Simulation summary

We ran r2SCAN+rVV10 shifted to the HSE06 gap on K2C4O2S2·2H2O (space group P2_1/c, No. 14) and found that its refractive index at 589 nm normal to the bc plane is 1.90, its refractive index at 589 nm for light polarized along b is 1.92 and its c-axis refractive index at 589 nm is 3.93.
We ran r2SCAN+rVV10 shifted to the HSE06 gap on C17H10BrNO4 (space group P2_1, No. 4) and found that its refractive index at 589 nm in a direction 26° from the a axis is 1.82, its refractive index at 589 nm for light polarized along b is 1.88 and its RI at 589 nm (29° from the c axis) is 1.98.
When C10H8Br2Cl2CuN2 (space group P2_1/c, No. 14) is calculated with r2SCAN+rVV10 shifted to the HSE06 gap, the RI at 589 nm (6° from the c axis) is 1.71, the refractive index at 589 nm for light polarized along b is 1.87 and the n(589 nm) nearly ⊥ bc is 1.89.
When Ca4Sb2S (space group I-42d, No. 122) is calculated with r2SCAN+rVV10 shifted to the HSE06 gap, the n(E ⊥ c) at 589 nm is 3.53 and the c-axis refractive index at 589 nm is 3.79.
We ran r2SCAN+rVV10 shifted to the HSE06 gap on cesium hexahydroperoxostannate (Cs2SnO12H6) (space group P-3, No. 147) and found that its n(E ⊥ c) at 589 nm is 1.68 and its c-axis refractive index at 589 nm is 1.66.
When C14H16N2O2 (space group P2_1, No. 4) is calculated with r2SCAN+rVV10 shifted to the HSE06 gap, the RI at 589 nm (34° from the c axis) is 1.61, the refractive index at 589 nm for light polarized along b is 1.82 and the refractive index at 589 nm in a direction 31° from the a axis is 1.83.
When barium hexafluoroplatinate (BaPtF6) (space group R-3, No. 148) is calculated with r2SCAN shifted to the HSE06 gap, the n(E ⊥ c) at 589 nm is 1.67 and the c-axis refractive index at 589 nm is 1.73.
When SnAg8Te6 (space group Pmn2_1, No. 31) is calculated with r2SCAN+rVV10 shifted to the HSE06 gap, the index of refraction along a at a wavelength of 589 nm is 4.31, the refractive index at 589 nm for light polarized along b is 3.87 and the c-axis refractive index at 589 nm is 4.19.
When Rb5H4At (space group C2/m, No. 12) is calculated with r2SCAN+rVV10 shifted to the HSE06 gap, the refractive index at 589 nm for light polarized along b is 1.70, the n(589 nm) nearly ⊥ bc is 1.71 and the RI at 589 nm (4° from the c axis) is 1.73.
When ZrGa2Br4Cl2 (space group C2/m, No. 12) is calculated with r2SCAN+rVV10 shifted to the HSE06 gap, the 589 nm index of refraction with vibration direction nearly normal to (001) is 2.19, the refractive index at 589 nm for light polarized along b is 2.22 and the refractive index at 589 nm in a direction 5° from the a axis is 2.33.
We ran r2SCAN shifted to the HSE06 gap on Nb3O2Cl5 (space group Pnnm) and found that its index of refraction along a at a wavelength of 589 nm is 2.73, its refractive index at 589 nm for light polarized along b is 2.48 and its c-axis refractive index at 589 nm is 2.80.
We ran r2SCAN+rVV10 shifted to the HSE06 gap on MoBaO4Cl (space group C2/m, No. 12) and found that its refractive index at 589 nm for light polarized along b is 1.82, its refractive index at 589 nm in a direction 13° from the a axis is 1.84 and its RI at 589 nm (10° from the c axis) is 2.01.
When Pa2CaSr3N6 (space group C2/m, No. 12) is calculated with r2SCAN shifted to the HSE06 gap, the RI at 589 nm (9° from the c axis) is 2.58, the n(589 nm) nearly ⊥ bc is 2.69 and the refractive index at 589 nm for light polarized along b is 2.75.
We ran r2SCAN+rVV10 shifted to the HSE06 gap on Ba6As2PN (space group P2_1/c, No. 14) and found that its refractive index at 589 nm in a direction 3° from the a axis is 3.45, its 589 nm index of refraction with vibration direction nearly normal to (001) is 3.51 and its refractive index at 589 nm for light polarized along b is 3.69.
We ran r2SCAN+U shifted to the HSE06 gap on VTl4F7 (space group C2/m, No. 12) and found that its refractive index at 589 nm for light polarized along b is 1.78, its refractive index at 589 nm in a direction 49° from the a axis is 1.84 and its RI at 589 nm (39° from the c axis) is 1.86.
When La4As2O4S5 (space group P1, No. 1) is calculated with r2SCAN shifted to the HSE06 gap, the refractive index at 589 nm in a direction 44° from the a axis is 2.47, the RI at 589 nm (55° from the c axis) is 2.56 and the RI at 589 nm (43° from the c axis) is 2.68.